First-principles data

TaNbO4 in Cmmm by LAK -> density of states within about 0.2 eV of the Fermi level 0.461 states/eV per atom
Ti2Ru4PtAl3 in R3m, -3% uniaxial strain along [0001] by PBEsol -> density of states within about 0.2 eV of the Fermi level 0.328 states/eV per atom
ZrS2 in Fm-3m by vdW-DF-cx (remark: doubtful) -> density of states within about 0.2 eV of the Fermi level 0.184 states/eV per atom
Cr3Mn3Zn2C2 in P-4m2, tetragonal by PBEsol -> density of states within about 0.2 eV of the Fermi level 0.902 states/eV per atom, spin polarisation near the Fermi level 20.72 %, largest spin moment on one atom 2.354 μB
HfVTiO6 in P3m1, trigonal, P = 5 GPa by PBEsol -> density of states within about 0.2 eV of the Fermi level 0.292 states/eV per atom, spin polarisation near the Fermi level 100 %, largest spin moment on one atom 0.909 μB
palladium monosilicide in P4/nmm, tetragonal by PBE -> density of states within about 0.2 eV of the Fermi level 0.257 states/eV per atom, mean Fermi velocity 6.995 10⁵ m/s
Nb3RuCN2 in I4mm, tetragonal by PBEsol -> density of states within about 0.2 eV of the Fermi level 0.573 states/eV per atom
FeB-type YNi, biaxially strained by -1.6% in the (001) plane by rSCAN -> density of states within about 0.2 eV of the Fermi level 0.688 states/eV per atom
Pt2Mo-type VNi2 in Immm, orthorhombic by PBE -> density of states within about 0.2 eV of the Fermi level 0.894 states/eV per atom, mean Fermi velocity 3.366 10⁵ m/s, Drude plasma energy (mean over directions) 5.192 eV, resistivity times mean free path, ρλ (mean over directions) 6.860 10⁻¹⁶ Ω m²
CrFeCoAg in F-43m, on the lattice of CrFeCoZn by PBEsol (remark: doubtful) -> density of states within about 0.2 eV of the Fermi level 1.667 states/eV per atom, spin polarisation near the Fermi level 34.86 %
TiNbAl2 in P4/mmm, tetragonal by PBE -> density of states within about 0.2 eV of the Fermi level 0.675 states/eV per atom, Drude plasma energy (mean over directions) 4.926 eV, Drude plasma energy (in the basal plane) 4.867 eV, Drude plasma energy (along c) 5.042 eV, resistivity times mean free path, ρλ (mean over directions) 10.56 10⁻¹⁶ Ω m², resistivity times mean free path, ρλ (in the basal plane) 10.23 10⁻¹⁶ Ω m²
NbW in Pm-3m, cubic by PBE -> density of states within about 0.2 eV of the Fermi level 0.625 states/eV per atom, mean Fermi velocity 7.758 10⁵ m/s, shear modulus (Hill average) 77.97 GPa, Young's modulus (Hill average) 210.4 GPa, energy relative to the Cmmm structure 6.21 meV/atom
vacancy-ordered double perovskite Rb2WCl6, biaxially strained by -3% in the (111) plane by r2SCAN -> density of states within about 0.2 eV of the Fermi level 1.106 states/eV per atom
Hg2CuSn in Fm-3m, cubic by rev-vdW-DF2 -> density of states within about 0.2 eV of the Fermi level 0.480 states/eV per atom, mean Fermi velocity 11.45 10⁵ m/s
TaMoS4 in P-6m2, hexagonal, biaxially strained by +1.5% in the (0001) plane by PBEsol -> density of states within about 0.2 eV of the Fermi level 0.399 states/eV per atom
Ti4VCN4 in R3m, rhombohedral, -1% strain applied along the [0001] axis by r2SCAN -> density of states within about 0.2 eV of the Fermi level 0.446 states/eV per atom
Mn6AlGaC2 in Fm-3m by r2SCAN -> density of states within about 0.2 eV of the Fermi level 0.644 states/eV per atom, spin polarisation near the Fermi level -15.79 %, largest spin moment on one atom 2.903 μB
HfVSiGe in Pmm2, orthorhombic, +3.6% equibiaxial strain in (001), other strain components zero by PBEsol -> density of states within about 0.2 eV of the Fermi level 0.600 states/eV per atom, energy relative to the unstrained cell 39.84 meV/atom, mean in-plane stress, positive in tension 10.58 GPa
iridium disulphide in Pnnm, orthorhombic by PBE -> density of states within about 0.2 eV of the Fermi level 0.794 states/eV per atom
HfNiGe2Si2 in C2, monoclinic, lattice fixed to that of TiNiGe2Si2 by r2SCAN -> density of states within about 0.2 eV of the Fermi level 0.481 states/eV per atom
Ta2VC3 in P-3m1, trigonal, -1.6% strain applied along the [0001] axis by optB88-vdW -> density of states within about 0.2 eV of the Fermi level 0.416 states/eV per atom
NbWS4 in P-6m2, hexagonal by vdW-DF-cx -> density of states within about 0.2 eV of the Fermi level 0.421 states/eV per atom
orthorhombic tricopper germanide, under +1.2% shear between [001] and [100] by PBEsol -> density of states within about 0.2 eV of the Fermi level 0.274 states/eV per atom, energy relative to the unstrained cell 0.318 meV/atom, shear stress 0.660 GPa
NbMoPt2 in Pm, monoclinic, biaxially strained by +2% in the (001) plane by PBE -> density of states within about 0.2 eV of the Fermi level 0.911 states/eV per atom
Sb2V2P3Cl3 in Pmm2, orthorhombic by r2SCAN -> density of states within about 0.2 eV of the Fermi level 0.435 states/eV per atom, spin polarisation near the Fermi level 64.48 %, largest spin moment on one atom 1.987 μB
Au3In3N2As2 in P4mm, tetragonal by PBEsol -> density of states within about 0.2 eV of the Fermi level 0.332 states/eV per atom
Fe2Pt3Ni3 in Pmmm, orthorhombic by PBE -> density of states within about 0.2 eV of the Fermi level 0.871 states/eV per atom, spin polarisation near the Fermi level -52.62 %, largest spin moment on one atom 3.051 μB
MoReS4, 2D slab, biaxially strained in plane by +0.8% by optB88-vdW -> density of states within about 0.2 eV of the Fermi level 0.586 states/eV per atom
TiVS2Te2 in P3m1 by LDA -> density of states within about 0.2 eV of the Fermi level 0.682 states/eV per atom, spin polarisation near the Fermi level -15.75 %, largest spin moment on one atom 0.246 μB
NiCd3 in Pm-3m, cubic, lattice fixed to that of PdCd3 by r2SCAN -> density of states within about 0.2 eV of the Fermi level 0.420 states/eV per atom, mean Fermi velocity 9.009 10⁵ m/s, largest spin moment on one atom 0.000 μB
InVP2Br2 in P-6m2, +1% biaxial strain in the (0001) plane by LDA -> density of states within about 0.2 eV of the Fermi level 0.586 states/eV per atom, energy relative to the unstrained cell 1.802 meV/atom, mean in-plane stress, positive in tension 1.297 GPa
Sr2IrO4 in I4/mmm by PBEsol -> density of states within about 0.2 eV of the Fermi level 0.510 states/eV per atom